Simulation summary

1. Hf2MoPd (space group Fm-3m, #225): DFT (LDA) volume 17 Å³/atom
2. Al4AsInP4 (space group R3m, #160), -2% strain applied along the [1-100] axis: DD-RSH-CAM+SOC calculated band gap 1.8 eV
3. wolframite-type indium vanadate, -3% (001) biaxial strain: DFT-r2SCAN calculated band gap 1.9 eV
4. BaPb2SnTe4 (space group P4/mmm, #123): r2SCAN+rVV10 hole mass (harmonic mean over directions) 0.209 m_e
5. Hf2Au3Rh (space group P4mm): DFT-HSE06 density of states within about 0.2 eV of the Fermi level 0.324 states/eV per atom
6. Co2NbSi2 (space group I4/mmm, #139), +2.4% (100) biaxial strain: DFT-PBEsol density of states within about 0.2 eV of the Fermi level 0.523 states/eV per atom, energy relative to the unstrained cell 16.39 meV/atom, mean in-plane stress, positive in tension 8.363 GPa
7. Co4NiPd (space group P2/m, #10): DFT-PBEsol (remark: without LO-TO splitting) highest zone-center phonon 308 cm-1
8. C6Hf2NbTa3 (space group P-3m1, #164): SevenNet-l3i5 (machine-learned potential) lowest optical phonon at the zone centre (negative if imaginary) 65.23 cm⁻¹
9. V2W (space group P-3m1, #164): TM volume 14 Å³/atom
10. AgBPt2 (space group Cmmm, #65): MS-PBEl density of states within about 0.4 eV of the Fermi level 0.353 states/eV per atom
11. B4PAsSb2 (space group Amm2), +0.75% biaxial strain in the (010) plane: DFT-r2SCAN (remark: without LO-TO splitting) highest zone-center phonon 695 cm-1
12. Cu2GeSiZr (space group Cmcm, #63): DFT-r2SCAN density 7.149 g/cm³, mean distance to the nearest neighbour 2.447 Å, lattice constant a 5.360 Å, lattice constant b 10.35 Å, lattice constant c 5.345 Å, mean distance from Si to its 5 nearest neighbours 2.332 Å